Crystal, Space group, System, Theory, Remark, Result
MoGa2Al intermetallic, "I4/mmm, #139", -, PBEsol, without LO-TO splitting, top zone-centre optical mode 321 cm-1
Sn2F3Cl, "Cmcm, #63", -, SOGGA, -, ε∞ (isotropic average) 3.901; zero-frequency electronic refractive index (directional average) 1.975
Hf3Rh intermetallic, "Fm-3m, #225", fixed Nb3Rh cell, HSE06, -, average DOS within approximately ±0.2 eV of the Fermi level 0.872 states/eV per atom; mean Fermi velocity ⟨vF⟩ 5.168 10⁵ m/s
sodium gallium fluoride Na2GaF5, "P4/mmm, #123", -, PBEsol, -, formation energy per atom -2.63 eV atom⁻¹
Ba3Sr intermetallic, "Cmmm, #65", -, PBEsol, -, resistivity ρ at 300 K 43.4 micro-ohm cm
cesium molybdenum fluoride Cs2MoF5, "P4/mmm, #123", -, r2SCAN, not the ground state; without LO-TO splitting, top zone-centre optical mode 503 cm-1
Ba2CuAu intermetallic, "R3m, #160", -, HSE06, -, cell volume per atom 39.3 Å3/atom
indium gallium sulfide InGaS2, "C2, #5", -, PBEsol, -, total (electronic + ionic) dielectric constant 23.0
La4C4S3O, "Cm, #8", -, r2SCAN, doubtful: the cell and its end members may not have kept one structure, formation energy referenced to the C2/m phases of LaCO and LaCS 44.01 meV/atom
rubidium mercury selenide Rb2HgSe, "Fm-3m, #225", -, PET-MAD-S 1.6 (machine-learned potential), -, bulk elastic modulus 15 GPa
yttrium indium gallium nitride YIn2GaN4, "P-42m, #111", -, r2SCAN, -, cell volume per atom 15.0 Å3/atom
CsKSe, R-3m, -, PET-OMat-S (machine-learned potential), -, cell volume per atom 45.2 Å3/atom